{"formula": "Ca2ZrO4", "sg": "Pbam", "case": "(010) surface, 9.8 Å film", "xc": "r²SCAN+D3(BJ)-ATM", "ionization energy [eV]": 5.22}
{"formula": "SiCN2", "sg": "Pmn2_1, orthorhombic", "xc": "PET-MAD-S 1.6 (machine-learned potential)", "transverse speed of sound in a polycrystal [km/s]": 7.019, "elastic Debye temperature [K]": 1113}
{"formula": "BeZnTe2(010) slab", "sg": "Pna2_1, orthorhombic", "case": "t_film = 12.4 Å", "xc": "hybrid DFT (HSE06)", "computed smallest direct gap [eV]": 3.164}
{"formula": "MnFeNi5Ga", "sg": "Amm2, orthorhombic", "xc": "DFT (PBEsol)", "density of states within about 0.4 eV of the Fermi level [states/eV per atom]": 1.084, "spin polarisation near the Fermi level [%]": -14.75, "shear modulus (Hill average) [GPa]": 77.78, "Young's modulus (Hill average) [GPa]": 204.9, "highest zone-centre vibration of the computed cell [cm⁻¹]": 299.1, "largest spin moment on one atom [μB]": 2.861}
{"formula": "Ag5CuAl4", "sg": "Pm, monoclinic", "case": "magnesium atom occupying a silver lattice site (MgAg) (site 4 of 5), 1 in every 20 substituted", "xc": "DFT (r2SCAN)", "density of states within about 0.4 eV of the Fermi level [states/eV per atom]": 0.246}
{"formula": "YScAsSe", "sg": "R3m, rhombohedral", "case": "neutral missing arsenic atom (VAs), simulation box of 28 atoms", "xc": "DFT (r2SCAN)", "density of states within about 0.4 eV of the Fermi level [states/eV per atom]": 0.514}
{"formula": "Sc3RhAl3Si2", "sg": "P-62m", "case": "(10-10) surface, 22.8 Å film", "xc": "vdW-DF3-opt2", "density of states within about 0.2 eV of the Fermi level [states/eV per atom]": 0.385}
{"formula": "CaPd4Sn2(101) slab", "sg": "I4/mcm, tetragonal", "case": "t_film = 5.8 Å", "xc": "optPBE-vdW", "density of states within about 0.2 eV of the Fermi level [states/eV per atom]": 0.421}
{"formula": "RbCdIrCl6(11-20) slab", "sg": "P312, trigonal", "case": "t_film = 9.8 Å", "xc": "hybrid DFT (HSE06)", "computed smallest direct gap [eV]": 2.471}
{"formula": "Zn3GaAlN4", "sg": "Cc, monoclinic", "case": "neutral missing nitrogen atom (VN) (site 1 of 4), simulation box of 36 atoms", "xc": "r²SCAN+rVV10", "net spin moment of the cell [μB]": 1, "largest spin moment on one atom [μB]": 0.043}
{"formula": "La2Zr2O5Te2(101) slab", "sg": "I4/mmm, tetragonal", "case": "t_film = 12.2 Å", "xc": "HISS", "computed band gap [eV]": 1.68}
{"formula": "Hf2Fe3Al", "sg": "P6_3/mmc, hexagonal", "case": "zirconium atom occupying a hafnium lattice site (ZrHf), 1 in every 12 substituted", "xc": "PBEsol+DMFT", "largest lasting moment of a d shell in the paramagnet [μB]": 0.904, "largest instantaneous moment of a d shell [μB]": 1.955}
{"formula": "PdZrAs2(100) slab", "sg": "P4/nmm, tetragonal", "case": "t_film = 7.7 Å", "xc": "DFT (r2SCAN)", "mean distance to the nearest neighbour [Å]": 2.585, "distance between the film's outermost nuclei [Å]": 6.203, "shortest distance between two atoms [Å]": 2.432}
{"formula": "Pd4Pt4Si", "sg": "Cm, monoclinic", "xc": "DFT (r2SCAN)", "density of states within about 0.4 eV of the Fermi level [states/eV per atom]": 0.916}
{"formula": "Pt5InBi", "sg": "P4/mmm", "case": "Sn substituting for Bi, 1 in 4", "xc": "DFT (PBEsol)", "substitution energy [eV]": -1.07}
{"formula": "PtCu2Al2(11-20) slab", "sg": "P3m1, trigonal", "case": "t_film = 6.1 Å", "xc": "DFT (r2SCAN)", "work function [eV]": 4.67}